Q: What does DFT-r2SCAN give for C3 Ge2 Pb1 Si4 [#160] (at p = 2 GPa)?
A: The near-Fermi-level density of states (DOS, window half-width ≈ 0.2 eV) is 0.143 states/eV per atom.

Task: estimate the DFT-PBE result for Co1 Fe1 Ni1 Pd1 [#47] (biaxially strained by -3% in the (100) plane).
Answer: near-Fermi-level density of states (DOS, window half-width ≈ 0.2 eV) 0.732 states/eV per atom, spin polarization around the Fermi energy -59.12 % and largest local spin magnetic moment μ_spin 2.833 μB

Q: What does DFT-PBE give for Co1 Rh1 [#187] (biaxially strained by -1.2% in the (10-10) plane)?
A: The near-Fermi-level density of states (DOS, window half-width ≈ 0.2 eV) is 1.103 states/eV per atom, the mean Fermi velocity ⟨v_F⟩ is 3.584 10⁵ m/s, the spin polarization around the Fermi energy is -9.87 % and the largest local spin magnetic moment μ_spin is 1.935 μB.

Q: What does DFT (LDA) give for P1 W1 [#187]?
A: The near-Fermi-level density of states (DOS, window half-width ≈ 0.2 eV) is 0.370 states/eV per atom and the mean Fermi velocity ⟨v_F⟩ is 6.989 10⁵ m/s.